Computed values

At the r2SCAN+rVV10 level, TlAgB2Br8 (R-3) shows a conduction-band effective mass of 0.70 m_e.
According to r2SCAN+rVV10, Zn2TeSe (I-42d) has an E(VB) − E(VB−1) of 0.00 eV.
At the r2SCAN+rVV10 level, Ba5Mg2Sb5F (Cmcm) shows a DOS at the Fermi level (SOC included) of 0.02 per eV per atom.
At the r2SCAN+rVV10 shifted to the HSE06 gap level, K2Cr2TiSe6 (C2/m) shows a long-wavelength refractive index of 2.91, a high-frequency dielectric constant of 8.45, a real refractive index (589 nm) of 2.83, a double refraction at long wavelengths of 0.640, a birefringence Δn at 589 nm of 0.109 and an E_onset (direct absorption, α = 1/μm) of 1.41 eV.
According to r2SCAN, NaTeO2Br (P2_1/m) has a first-neighbor distance r(Te–O) of 1.82 Å, a first-neighbor distance r(Na–O) of 2.40 Å and a first-neighbor distance r(Na–Br) of 2.96 Å.
At the r2SCAN level, Rh4SiAs3 (Pm) shows an electronic DOS at the Fermi energy of 0.36 per eV per atom.
At the r2SCAN+rVV10 level, Cs2KSbBr6 (P2_1/c) shows an average atomic basin volume of cesium from Bader analysis of 40.4 Å^3, an average atomic basin volume of potassium from Bader analysis of 20.7 Å^3, an average atomic basin volume of antimony from Bader analysis of 20.1 Å^3 and an average atomic basin volume of bromine from Bader analysis of 43.2 Å^3.
At the r2SCAN level, Sr3N2 (C2/m) shows an energy above the ground-state hull of 56 meV per atom, a cohesive energy of 3.62 eV per atom and a ρ_calc of 4.54 g cm⁻³.